DFT results

Calculations on Ir deposition on an Ir(111) substrate by thermal ALD with sequential exposures to IrCl(CO)<sub>3</sub> and then CH<sub>3</sub>CH(CH<sub>3</sub>)OH (doses: 10 Pa for 2 s then 100 Pa for 10 s, with 5 s purges) with a mean-field microkinetic model on rev-vdW-DF2 (worse than guessing on published processes) (remark: this model missed its lab check; the model has no sink for the precursor's carbon, so any that stays limits growth; by-products leave only because the model's crowding weakens their binding; unlimited, CVD-like growth from an endless supply of gas; growth may be false, as it's under a layer whose volatility is assumed) yield a net Ir growth per cycle (200 °C) of 0.25 atoms/nm².